Within PBEsol+D3, cubic ordered Cs₀.₇₅K₀.₂₅NaSe (P4̄3m, #215) is found to have a harmonic average of the effective mass of holes over crystal directions of 1.681 m_e and a Γ-point frequency of the computational cell's topmost phonon branch of 158.1 cm-1.
Within PBEsol, ScNbO4 (I41/a) is found to have a harmonic average of the effective mass of holes over crystal directions of 1.711 m_e.
NaTlGa2Te4 (I422) was studied in WC, where its harmonic average of the effective mass of holes over crystal directions equals 0.475 m_e.
Within PBE, trigonal Al₆As₂PSb₃ (P31m, #157) (remark: doubtful: the gap is so narrow that the bands may be inverted) is found to have a harmonic average of the effective mass of holes over crystal directions of 0.226 m_e.
trigonal Ga₁₂Te₉Se₂S (P31m, #157) was studied in r2SCAN+D3(BJ), where its harmonic average of the effective mass of holes over crystal directions equals 0.294 m_e.
Sn5ZnO6 (Pm) was studied in r2SCAN, where its harmonic average of the effective mass of holes over crystal directions equals 0.766 m_e.
An ultrathin sheet of ordered MoSe₀.₇₅S₀.₂₅Te was studied in LDA (remark: doubtful), where its harmonic average of the effective mass of holes over crystal directions equals 0.946 m_e.
Within PBEsol, orthorhombic Ag₄SeSO₈ (F222, #22) is found to have a harmonic average of the effective mass of holes over crystal directions of 1.231 m_e and a ΔH_mix relative to Ag₂SO₄ (Fddd) and Ag₂SeO₄ (Fddd) of 1.893 meV/atom.